DFT results

DFT-PBE run on ordered In0.5Al0.5N [R-3m] finished: static dielectric constant = 32.5
DFT-PBEsol run on O6SnSr2Ti [P4/mmm], +1.12% shear strain between [001] and [100] finished: mean distance to the nearest neighbour = 2.129 Å, shortest distance from Sn to its first shell of neighbours = 1.995 Å, longest distance from Sn to its first shell of neighbours = 2.034 Å